Calculated properties

1. H₃PO₄-facilitated splitting of the Si–N linkage of Si(NH₂)F₂-N(SiH₃)₂ (a molecular model of silicon nitride) by water in aqueous media, 3 added explicit waters, c(etchant) = 1 mol/L, along the associative path: PBE0-D3(BJ)/SMD//B3LYP-D4 (remark: this method missed its lab check; probably overstates the barrier, as another protonated group would leave first; another of the molecules may react from a side branch more easily; ωB97M-V's Si-N barriers are far below those from measured etch rates) Gibbs energy barrier at 25 °C (largest rise from the reactants or any minimum reached first) 39.6 kJ/mol, log10 of the Eyring rate per bond in s⁻¹ (25 °C, 1 mol/L of etchant) 5.9
2. the aqueous oxidation of the Ge-S bond of GeH2(OH)-SGeH3 (a cluster model of GeS2) by H2O2, 3 further explicit waters, etchant at 1 mol/L, a second alternative to the lowest path found, multistep oxidation: ωB97M-V/C-PCM//B3LYP-D4 (remark: this method missed its lab check; rough, as a constrained structure stands in for a saddle; probably too high, as this functional overestimates saddles with a long O-O bond) Gibbs energy barrier at 25 °C (largest rise from the reactants or any minimum reached first) 160.0 kJ/mol